Calculated properties

r²SCAN+rVV10//rev-vdW-DF2 gives CH₃CHCH(ads) → CH₃CCH(ads) + H(ads) on Ni-terminated δ-Ni₂Si(100) (axes b < a < c) (remark: not checked against measurements) a reaction energy (each species adsorbed separately) of 0.35 eV.
optB88-vdW//rev-vdW-DF2 predicts that the reaction Hf(N(CH3)2)(NH3)* → Hf(N(CH3)2)(NH2)* + H* on Hf/N-terminated HfN(100) (remark: this method puts whole depositions too far uphill; the program warned about an electronic state) has a reaction energy (each species adsorbed separately) of -1.89 eV.
RPBE//rev-vdW-DF2 gives the loss of one H atom from adsorbed AlH₂ to the Rh(111) surface, leaving AlH* and H* (remark: this method puts whole depositions too far uphill; a bond is so stretched that an adsorbate may be little more than its pieces) a reaction energy (each species adsorbed separately) of -0.03 eV.
optB88-vdW//rev-vdW-DF2 gives *TiI₄ + *AlI₃ → *AlI₄ + *TiI₃ on Al-terminated Al₃Ti(110) (remark: this method puts whole depositions too far uphill; a pose with a barely broken bond is lower) a reaction energy (each species adsorbed separately) of 0.83 eV.
rev-vdW-DF2//r²SCAN+rVV10 predicts that the reaction Ru(EtCp)2 → C14H17Ru* + H* (by C-H scission, on the surface's metal atoms; Ru(EtCp)2 = bis(ethylcyclopentadienyl)ruthenium) at a full inhibitor layer of (dimethylamino)trimethylsilane (bound by SiMe3(NMe2) + H* → SiC3H9* + C2H7N; 2.5 per nm²), less one molecule per cell, on amorphous-like RuO₂ layer on Ru(0001) with 3.8 surface OH per nm² (modelling Ru's native oxide) (1.57 nm² of surface per supercell) (remark: not checked against measurements; its electronic state is in doubt; one patch of a glass that a learned potential made; other bonds change too) has a reaction energy (from the separated reactants to the adsorbed products) of -0.08 eV.
RPBE//rev-vdW-DF2 predicts that CH₃N(CH₂)CH₃(ads) → N(CH₃)₂(ads) + CH₂(ads) on γ-TiAl(110) with Al termination (remark: not checked against measurements) has a reaction energy (each species adsorbed separately) of -0.51 eV.
ωB97M-V//r²SCAN+rVV10 gives the reaction NH2* + Hthd → thd* + NH3 (Hthd = 2,2,6,6-tetramethyl-3,5-heptanedione (enol)) on amorphous Si₃N₄, surface groups: 4.3 NH₂/nm² + 4.3 NH/nm² (2.33 nm² of surface per supercell) (remark: not checked against measurements; its edge-sharing tetrahedra may be unusually reactive; one patch of a glass that a learned potential made; the slab has a lower form) a reaction energy (from the separated reactants to the separated products) of -0.63 eV.
RPBE//r²SCAN+rVV10 gives the reaction MoCl5 → MoCl4* + Cl* (dissociative adsorption) on Nb(110) clean surface (slab model with a 1.23 nm² lateral cell) (remark: not checked against measurements; other bonds change too) a reaction energy (from the separated reactants to the product) of -6.95 eV.
HSE06-D3(BJ)//r²SCAN+rVV10 gives the reaction PH3(g) → PH2* + H* (dissociative adsorption) at the two atoms of one dimer (bare Ge and bare Ge) on clean Si₀.₅Ge₀.₅(001)-(2×1) strained to Si (−2.0%) (slab model with a 2.36 nm² lateral cell) (remark: not checked against measurements; one random arrangement of the alloy) a reaction energy (from the separated reactants to the product) of -1.61 eV.
HSE06-D3(BJ)//r²SCAN+rVV10 predicts that the reaction In(CH3)3(g) + NH2* → NH(In(CH3)2)* + CH4(g) (exchange with a surface group; the two bonds swap partners) at a surface Ga atom on otherwise H-covered GaN(0001) (H on three top atoms in four, a neighbouring Ga bears H, 1.05 nm² cell) (remark: not checked against measurements; the surface rearranged as it relaxed) has a reaction energy (from the separated reactants to the separated products) of -0.98 eV, a reaction energy (from the separated reactants to the adsorbed products, before desorption) of -1.31 eV and a desorption energy of the gaseous product of 0.34 eV.
rev-vdW-DF2//r²SCAN+rVV10 predicts that the reaction [C2H3O2]* + MoCp2H2 → H* + [C2H3O2]MoH(C5H5)2* (MoCp2H2 = bis(cyclopentadienyl)dihydridomolybdenum) at a full inhibitor layer of acetic acid (bound by AcOH → C2H3O2* + ½ H2; 5.6 per nm²) on bare TiN(100) surface (1.78 nm² of surface per supercell) (remark: not checked against measurements) has a reaction energy (from the separated reactants to the adsorbed products) of 1.85 eV.
r²SCAN+rVV10//rev-vdW-DF2 predicts that BF* → B* + F* on Ru(0001) (remark: not checked against measurements) has a reaction energy (each species adsorbed separately) of 1.19 eV.
r²SCAN+rVV10//rev-vdW-DF2 gives bond cleavage in Si₃H₈* giving SiH₃SiH₂SiH₂* + H* on Si-terminated C54-TiSi₂(111) after preadsorption of 10.3 Cl atoms nm⁻² (slab area 1.36 × 10⁻¹⁴ cm² per cell) (remark: not checked against measurements; the surface itself rearranges; the layer rearranges into a lower form than its reference; an adsorbed state may be short-lived; it may split as it lands; the layer has a lower arrangement that the search missed; may include a further rebuilding of the surface) a reaction energy (each species adsorbed separately) of 0.05 eV.
r²SCAN+rVV10 predicts that the reaction CoCp(CO)2 → Co(C5H5)(CO)* + CO (CoCp(CO)2 = dicarbonyl(cyclopentadienyl)cobalt) on methylated a-SiO₂ representing SiOCH, with surface densities of 2.8 nm⁻² for Si-CH₃ and 1.4 nm⁻² for OH (1.45 nm² of surface per supercell) (remark: not checked against measurements; one patch of a glass that a learned potential made; the slab may have a lower form) has a reaction energy (from the separated reactants to the adsorbed products) of 1.20 eV, a reaction energy (from the separated reactants to the separated products) of 1.65 eV and a desorption energy of the gaseous product of 0.44 eV.
RPBE//rev-vdW-DF2 gives the surface reaction Zn(acac)(ads) → Zn(ads) + acac(ads) on Ir(111) (acac: acetylacetonate) (remark: this method puts whole depositions too far uphill) a reaction energy (each species adsorbed separately) of 0.24 eV.
optB88-vdW//rev-vdW-DF2 gives dissociation of adsorbed CF₂CCHC(CF₂)OH into CF₂CCHC(CF₂)O* and H* on Al-terminated θ-CuAl₂(001) (remark: not checked against measurements) a reaction energy (each species adsorbed separately) of -0.91 eV.
optB88-vdW//r²SCAN+rVV10 gives the reaction [C5H7O2]* + Mo(PhEt)2 → [C5H7O2]Mo(PhEt)* + PhEt (Mo(PhEt)2 = bis(ethylbenzene)molybdenum) at a full inhibitor layer of acetylacetone (enol) (bound by Hacac → C5H7O2* + ½ H2; 2.7 per nm²) on bare W(110) (1.48 nm² cell) (remark: not checked against measurements) a reaction energy (from the separated reactants to the separated products) of 1.56 eV.
rev-vdW-DF2//r²SCAN+rVV10 predicts that the reaction HfCpCl3 → Hf(C5H5)Cl2* + Cl* (with one of the surface's OH pulled off it and onto the Hf in the product's settled form; HfCpCl3 = trichloro(cyclopentadienyl)hafnium) on amorphous Al₂O₃ with 7.2×10¹⁴ OH/cm² (1.11 nm² of surface per supercell) (remark: not checked against measurements; one patch of a glass that a learned potential made; other bonds change too; the slab has a lower form) has a reaction energy (from the separated reactants to the adsorbed products, with the surface annealed) of -1.19 eV.
RPBE//rev-vdW-DF2 predicts that the reaction SiClN(C(CH3)(NCH3))(CH3)* → Me-amd* + SiCl* on Ni/Si-terminated NiSi(111) (Me-amd: N,N'-dimethylacetamidinate) (remark: not checked against measurements) has a reaction energy (each species adsorbed separately) of -1.16 eV.
rev-vdW-DF2 predicts that the reaction cyclo[C(CHCH₂)CCCHCH]* → cyclo[C(CHCH)CCCHCH]* + H* on Si-terminated NiSi₂(111) (remark: not checked against measurements) has a reaction energy (each species adsorbed separately) of 0.24 eV.
rev-vdW-DF2 predicts that the reaction Al(CH3)2* + MoF6* → Al(CH3)2F* + MoF5* on Mo(111) (remark: this method puts whole depositions too far uphill) has a reaction energy (each species adsorbed separately) of -2.92 eV.
rev-vdW-DF2 on r²SCAN+rVV10 geometries gives the reaction Si-O + H2 → Si-H + H-O of one molecule with one Si-O bond in amorphous SiO₂ containing one OH for every six silicon atoms (simulated as Si₃₆O₇₅H₆) (for one representative 1.61 Å Si–O bond, attacked Si coordinated by 4 O, leaving O by 2 Si, Si–O–Si angle 157°) (remark: the same calculation in r2SCAN+rVV10 missed its lab check on reaction energies; the glass is a bond-switching model) a reaction energy (from the free gas and the empty glass, negative if favourable) of 1.08 eV.
optB88-vdW//rev-vdW-DF2 predicts that the elementary step *NH₃ + *O → *NH₂ + *OH on the Si-terminated (011) surface of IrSi (b < a < c setting) (remark: not checked against measurements) has a reaction energy (each species adsorbed separately) of -1.12 eV.
r²SCAN+rVV10//rev-vdW-DF2 gives the reaction CH3C* → CH2C* + H* on Mo/Si-terminated tetragonal MoSi2(110) (remark: not checked against measurements) a reaction energy (each species adsorbed separately) of 0.40 eV.
optB88-vdW//r²SCAN+rVV10 predicts that the reaction MoHOBr2* + H2 → MoH2Br2(OH)* on Si(100)-(2×1), with one H on each dimer atom, carrying the product of MoO2Br2 → MoOBr2(H)* + O* (with what it took from the surface in brackets) (1.18 nm² cell) (remark: not checked against measurements) has a reaction energy (from the separated reactants to the adsorbed products) of 0.65 eV.
optB88-vdW//rev-vdW-DF2 gives MoO(NH₃)(ad) → MoO(NH₂)(ad) + H(ad) on β-Mo₂N(001) (Mo/N-terminated) (remark: this method puts whole depositions too far uphill) a reaction energy (each species adsorbed separately) of -1.16 eV.
ωB97M-V//r²SCAN+rVV10 predicts that the etch step *Zr + *OH + HBr(g) → *Zr-Br + H2O(g) (HBr turning OH into H2O) on hydroxylated monoclinic ZrO₂(1̄11) with a bridging OH coverage of 4.5 per nm² (periodic surface cell, 1.33 nm² in area) (remark: not checked against measurements) has a reaction energy (from the separated reactants to the separated products) of -0.79 eV.
r²SCAN+rVV10//rev-vdW-DF2 predicts that the reaction NO* → N* + O* on Si-terminated MnP-type RhSi(011) (axes b < a < c) (remark: not checked against measurements) has a reaction energy (each species adsorbed separately) of -1.20 eV.
RPBE//rev-vdW-DF2 predicts that the reaction CHCHCHCHCHO* + O* → CHCHCHCHCO* + OH* on Co(0001) (remark: not checked against measurements) has a reaction energy (each species adsorbed separately) of 0.09 eV.
HSE06-D3(BJ)//r²SCAN+rVV10 gives the reaction O-H* + HfCl4 → O-HfCl3* + HCl at a full inhibitor layer of acetic acid (bound by AcOH + OH* → C2H3O2* + H2O; 6.7 per nm²), less one molecule per cell, on amorphous HfO₂ with 6.7×10¹⁴ OH/cm² (1.19 nm² of surface per supercell) (remark: not checked against measurements; one patch of a glass that a learned potential made) a reaction energy (from the separated reactants to the separated products) of -1.16 eV.
r²SCAN+rVV10 gives the reaction [C5HF6O2]* + Ru(tmm)(CO)3 → [C5HF6O2]Ru(tmm)(CO)2* + CO (Ru(tmm)(CO)3 = tricarbonyl(trimethylenemethane)ruthenium) at a full inhibitor layer of hexafluoroacetylacetone (enol) (bound by Hhfac → C5HO2F6* + ½ H2; 2.7 per nm²) on bare Cu(111) surface (1.48 nm² of surface per supercell) (remark: not checked against measurements; the separated products may be too high) a reaction energy (from the separated reactants to the separated products) of 1.76 eV.
HSE06-D3(BJ)//r²SCAN+rVV10 with a ωB97M-V cluster correction gives the reaction SiH3* + H* → SiH2* + H2(g) (elimination from an adsorbed fragment; the group's H leaves with the other site's H) at two neighbouring atoms of a step's edge (Si-SiH3 and Si-H) on bilayer-stepped 4H-SiC(0001̄), otherwise H-saturated (slab model with a 2.62 nm² lateral cell) (remark: not checked against measurements) a reaction energy (to the separated products) of 1.64 eV, a reaction energy (to the adsorbed products, before desorption) of 1.57 eV and a desorption energy of the gaseous product of 0.07 eV.